Calculated properties

| Compound | Symmetry | Case | Theory | Remark | Result |
|---|---|---|---|---|---|
| Li2AgSn | F-43m | geometry optimized at the r²SCAN level | r2SCAN+SOC + Boltzmann transport with a constant mean free path | the same calculation in r2SCAN missed its lab check | initial slope dρ_H/dB of the ordinary Hall resistivity at 295 K (negative if electron-like) 2.49 ×10⁻¹⁰ m³/C |
| SrCu2Ga | R-3m | - | RPBE + Boltzmann transport with electron-phonon scattering | the same calculation in r2SCAN missed its lab check on Hall coefficients for a constant mean free path; so anisotropic that a polycrystal's value can lie far from the mean; may not be converged; the functionals disagree on the Hall coefficient's sign | ordinary RH at 295 K (H ∥ a, low-field limit, negative if electron-like) -0.223 ×10⁻¹⁰ m³/C; ordinary Hall resistivity per unit field ρH/B at 295 K for weak B along c (negative for electron-like conduction) -0.267 ×10⁻¹⁰ m³/C; directional mean of the ordinary Hall coefficient for ωcτ ≪ 1 at 295 K (RH < 0 for electrons) -0.238 ×10⁻¹⁰ m³/C; lattice-scattering-limited Hall mobility at 295 K based on averages over directions 1.5 cm2/V·s |
| Hf3Te2 | I4/mmm | geometry optimized at the r²SCAN level | r2SCAN+SOC + Boltzmann transport with a constant mean free path | the same calculation in r2SCAN missed its lab check; without dispersion, so weakly bound layers or chains may lie too far apart; so anisotropic that a polycrystal's value can lie far from the mean | ordinary RH at 295 K (H ∥ a, low-field limit, negative if electron-like) 4.34 ×10⁻¹⁰ m³/C; ordinary Hall resistivity per unit field ρH/B at 295 K for weak B along c (negative for electron-like conduction) -4.39 ×10⁻¹⁰ m³/C; directional mean of the ordinary Hall coefficient for ωcτ ≪ 1 at 295 K (RH < 0 for electrons) 1.43 ×10⁻¹⁰ m³/C |
| SrHg2 | P6/mmm | geometry optimized at the r²SCAN level | r2SCAN + Boltzmann transport with a constant relaxation time | this method missed its lab check on Hall coefficients for a constant mean free path; the lattice has imaginary phonons at 295 K in one or more functionals; a component's sign depends on the scattering that is assumed | ordinary RH at 295 K (H ∥ a, low-field limit, negative if electron-like) 1.43 ×10⁻¹⁰ m³/C; ordinary Hall resistivity per unit field ρH/B at 295 K for weak B along c (negative for electron-like conduction) 16.0 ×10⁻¹⁰ m³/C; directional mean of the ordinary Hall coefficient for ωcτ ≪ 1 at 295 K (RH < 0 for electrons) 6.28 ×10⁻¹⁰ m³/C |